Q: What does DFT (LDA) give for BaSrPt<sub>2</sub>As<sub>2</sub> (P-3m1) (superlattice, 1/1 stacking)?
A: The density of states within about 0.4 eV of the Fermi energy is 0.553 states/eV per atom.

Task: estimate the DFT-PBEsol result for TaNbPb<sub>2</sub>S<sub>4</sub> (P-6m2) (superlattice, 1/1 stacking).
Answer: density ρ 7.978 g/cm3, ⟨d<sub>NN</sub>⟩ 2.561 Å, lattice parameter a 3.329 Å, c 17.71 Å, average distance d<sub>avg</sub> from Ta to the 6 nearest atoms 2.461 Å and average distance d<sub>avg</sub> from Nb to the 6 nearest atoms 2.463 Å

Task: estimate the PET-OMat-S (machine-learned potential) result for Zn<sub>2</sub>SeTe (P3m1).
Answer: bulk modulus B 47 GPa

Task: estimate the PET-MAD-S 1.6 (machine-learned potential) result for Ti<sub>2</sub>AlN (P6<sub>3</sub>/mmc).
Answer: atomic volume 13.2 Å³/atom

Task: estimate the MACE-MPA-0 (machine-learned potential) result for Ag<sub>2</sub>TaNbO<sub>6</sub> (R32) (superlattice, 2/2 stacking).
Answer: atomic volume 12.6 Å³/atom

Q: What does DFT-PBE give for CuAu-ordered InGaP<sub>2</sub> (P-4m2)?
A: The atomic volume is 23.7 Å³/atom.

Task: estimate the rVV10 result for a free-standing 2D crystal of Bi<sub>2</sub>Te<sub>2</sub>S (parallel bilayer, Te-on-Te stacking).
Answer: computed minimum direct energy gap 0.960 eV

Q: What does optB88-vdW give for Ni<sub>2</sub>SnBi (P-3m1) (superlattice, 2/2 stacking)?
A: The density of states within about 0.4 eV of the Fermi energy is 0.555 states/eV per atom.

Task: estimate the DFT-r2SCAN result for a free-standing 2D crystal of tin disulfide.
Answer: E<sub>vac</sub> − E<sub>VBM</sub> 7.07 eV

Q: What does DFT-r2SCAN give for SrLaGe<sub>4</sub> (P6/mmm) (superlattice, 2/2 stacking) (remark: doubtful: it includes the strain energy of another functional's geometry)?
A: The formation enthalpy is -0.57 eV atom⁻¹.

Q: What does PBE+D3(BJ) give for a sheet of In2SeS (two layers, turned 180°, Se over S)?
A: The lattice parameter a is 3.933 Å, the ⟨d<sub>NN</sub>⟩ is 2.593 Å, the thickness t measured between outermost atomic centres is 14.22 Å and the centre-to-centre interlayer spacing is 8.936 Å.

Task: estimate the DFT-PBE result for TaAsP (P2/m) (1 + 1 superlattice).
Answer: computed E<sub>gap</sub> 0.00 eV

Q: What does PET-OMAD-S+D3(BJ) (machine-learned potential) give for zirconium tetrabromide (P2/c)?
A: The atomic volume is 29.5 Å³/atom.

Task: estimate the optB86b-vdW result for a free-standing 2D crystal of indium monotelluride.
Answer: electron affinity 4.05 eV

Q: What does HSE06@PBE give for a free-standing 2D crystal of tungsten diselenide (remark: doubtful: the step to a band edge, which was taken from another method's bands, may not hold here)?
A: The computed minimum direct energy gap is 2.281 eV.

Q: What does DFT-PBE give for ZrTiMo<sub>2</sub>N<sub>4</sub> (Pmm2) (superlattice, 2/2 stacking) (remark: doubtful: it includes the strain energy of another functional's geometry)?
A: The formation enthalpy is -0.87 eV atom⁻¹.

Task: estimate the WC result for SnSi<sub>3</sub> (P3m1).
Answer: atomic volume 23.7 Å³/atom

Task: estimate the r2SCAN+rVV10 result for a free-standing 2D crystal of boron nitride (parallel bilayer, N-on-N stacking).
Answer: E<sub>vac</sub> − E<sub>VBM</sub> 5.88 eV

Task: estimate the TPSS result for HfZrTi<sub>2</sub>Ge<sub>4</sub> (P2/m) (superlattice, 2/2 stacking).
Answer: density of states within about 0.4 eV of the Fermi energy 0.507 states/eV per atom

Task: estimate the MACE-MPA-0 (machine-learned potential) result for ScNb (P-6m2) (superlattice, 3/3 stacking).
Answer: atomic volume 21.2 Å³/atom

Q: What does PET-OMAD-S (machine-learned potential) give for InGaSe<sub>2</sub> (Pmn2<sub>1</sub>)?
A: The atomic volume is 24.0 Å³/atom.

Q: What does DFT-PBEsol give for wurtzite indium antimonide?
A: The formation enthalpy is -0.07 eV atom⁻¹.
Measurements on InSb (F-43m) find a formation enthalpy of -30.5 kJ/mol (298.15 K).

Task: estimate the PET-OMAD-S+D3(BJ) (machine-learned potential) result for a free-standing 2D crystal of molybdenum diselenide (parallel bilayer, Se-on-Se stacking).
Answer: interlayer binding energy E<sub>b</sub> of the two sheets 0.580 J/m^2

Task: estimate the optB88-vdW result for Co2NiPtGe2Si2 (P4mm) (2 + 2 superlattice).
Answer: magnetization M 0.02 μB per atom

Task: estimate the MACE-MPA-0+D3(BJ) (machine-learned potential) result for a free-standing 2D crystal of BiSbSTe<sub>2</sub> (2L, θ = 180°, Te atop Te).
Answer: interlayer binding energy E<sub>b</sub> of the two sheets 0.246 J/m^2

Q: What does MACE-MPA-0 (machine-learned potential) give for AlInGaSb3 (P-4m2) (1 + 1 superlattice)?
A: The formation enthalpy is -0.14 eV atom⁻¹.

Q: What does DFT-PBEsol give for Al2SbAs (P-4m2) (1 + 1 superlattice) (remark: doubtful)?
A: The relative permittivity ε<sub>r</sub> (electronic contribution, averaged over directions) is 11.30.

Task: estimate the DFT-PBE result for ZrTaW (Imma).
Answer: computed E<sub>gap</sub> 0.00 eV

Task: estimate the DFT (LDA) result for SnPbP<sub>2</sub> (P2/m) (superlattice, 1/1 stacking) (remark: doubtful: it includes the strain energy of another functional's geometry).
Answer: formation enthalpy 0.09 eV atom⁻¹

Q: What does AM05 give for WMoSe<sub>2</sub>S<sub>2</sub> (P-6m2) (superlattice, 4/4 stacking) (remark: doubtful: it includes the strain energy of another functional's geometry)?
A: The formation enthalpy is -0.73 eV atom⁻¹.

Task: estimate the DFT-PBEsol result for Mn<sub>2</sub>Cu<sub>2</sub>Cd<sub>2</sub>AlIn (P4mm) (superlattice, 2/2 stacking).
Answer: density of states within about 0.4 eV of the Fermi energy 0.510 states/eV per atom

Q: What does DFT-PBEsol give for HfSnGeSiO8 (Cmm2) (1 + 1 superlattice)?
A: The formation enthalpy is -2.39 eV atom⁻¹.